According to DFT-r2SCAN, Pt3IrMg4 [#123] has a unscreened plasma energy of free electrons of 5.39 eV, a lowest plasmon of 15.88 eV, a plasmonic quality −ε1/ε2 at 633 nm of 0.84, a sunlight absorbed by an opaque piece of 28 %, a daylight through a 10 nm film of 29 % and a width of hyperbolic range of 0.00 eV.
According to DFT-r2SCAN, AlPt3Sr3 [#63] has a unscreened plasma energy of free electrons of 2.97 eV, a least unscreened plasma energy over polarisations of 2.05 eV, a lowest plasmon of 11.48 eV, a plasmonic quality −ε1/ε2 at 633 nm of 0.32, a sunlight absorbed by an opaque piece of 44 % and a daylight through a 10 nm film of 48 %.
At the DFT-r2SCAN level, Ir2Mg3P2 [#63] shows a unscreened plasma energy of free electrons of 2.43 eV, a least unscreened plasma energy over polarisations of 1.70 eV, a lowest plasmon of 19.35 eV, a sunlight absorbed by an opaque piece of 50 %, a daylight through a 10 nm film of 37 % and a width of hyperbolic range of 0.00 eV.
According to DFT-r2SCAN, Hf5ZrIn6 [Immm] has a unscreened plasma energy of free electrons of 5.00 eV, a least unscreened plasma energy over polarisations of 4.16 eV, a lowest plasmon of 14.14 eV, a sunlight absorbed by an opaque piece of 47 %, a daylight through a 10 nm film of 27 % and a width of hyperbolic range of 0.00 eV.
According to DFT-r2SCAN, Hg2Cd [I4/mmm] has a unscreened plasma energy of free electrons of 7.80 eV, a least unscreened plasma energy over polarisations of 7.36 eV, a lowest plasmon of 6.73 eV, a plasmonic quality −ε1/ε2 at 633 nm of 1.6, a sunlight absorbed by an opaque piece of 21 % and a daylight through a 10 nm film of 29 %.
According to DFT-r2SCAN, Ga4ZnNi3Y2 [#115] has a unscreened plasma energy of free electrons of 4.78 eV, a least unscreened plasma energy over polarisations of 3.14 eV, a lowest plasmon of 14.08 eV, a plasmonic quality −ε1/ε2 at 633 nm of 0.65, a sunlight absorbed by an opaque piece of 36 % and a daylight through a 10 nm film of 36 %.
According to DFT-r2SCAN, Ti2NiPt [Pmmn] has a unscreened plasma energy of free electrons of 2.85 eV, a least unscreened plasma energy over polarisations of 1.90 eV, a lowest plasmon of 12.52 eV, a sunlight absorbed by an opaque piece of 42 %, a daylight through a 10 nm film of 21 % and a width of hyperbolic range of 0.00 eV.
According to DFT-r2SCAN, Cd3Gd [#194] has a unscreened plasma energy of free electrons of 3.97 eV, a lowest plasmon of 10.54 eV, a plasmonic quality −ε1/ε2 at 633 nm of 0.34, a sunlight absorbed by an opaque piece of 35 %, a daylight through a 10 nm film of 29 % and a width of hyperbolic range of 0.00 eV.
According to DFT-r2SCAN, Ir3Sc2Si5 [#72] has a unscreened plasma energy of free electrons of 2.54 eV, a least unscreened plasma energy over polarisations of 2.30 eV, a lowest plasmon of 20.61 eV, a sunlight absorbed by an opaque piece of 51 %, a daylight through a 10 nm film of 30 % and a width of hyperbolic range of 0.00 eV.
According to DFT-r2SCAN, Mn2Ge [#189] has a unscreened plasma energy of free electrons of 3.44 eV, a least unscreened plasma energy over polarisations of 3.12 eV, a lowest plasmon of 18.99 eV, a plasmonic quality −ε1/ε2 at 633 nm of 0.11, a sunlight absorbed by an opaque piece of 44 % and a daylight through a 10 nm film of 24 %.
At the DFT-r2SCAN level, Sn6Au5Ag [#12] shows a unscreened plasma energy of free electrons of 7.58 eV, a least unscreened plasma energy over polarisations of 7.26 eV, a lowest plasmon of 10.56 eV, a plasmonic quality −ε1/ε2 at 633 nm of 1.7, a sunlight absorbed by an opaque piece of 16 % and a daylight through a 10 nm film of 23 %.
At the DFT-r2SCAN level, Au4Lu [#87] shows a unscreened plasma energy of free electrons of 5.26 eV, a plasmonic quality −ε1/ε2 at 633 nm of 0.23, a sunlight absorbed by an opaque piece of 40 %, a daylight through a 10 nm film of 21 % and a mean interband ε2 from 800 to 2500 nm of 21.